{"compound": "VNb2HfC4", "space_group": "P4/mmm", "method": "PET-MAD-S 1.6 (machine-learned potential)", "G_VRH [GPa]": 172.5, "E_VRH [GPa]": 424.0, "second-order elastic constant C11 [GPa]": 580.7, "second-order elastic constant C12 [GPa]": 97.32, "second-order elastic constant C13 [GPa]": 98.27, "second-order elastic constant C33 [GPa]": 598.1}
{"compound": "Hg3CdS3Te", "space_group": "Pmn2_1", "method": "LDA", "cell volume per atom [A^3/atom]": 27}